DFT results

When Ba3Ga2Ge2 (space group Immm) is calculated with HSE, the calculated band gap is 0.00 eV.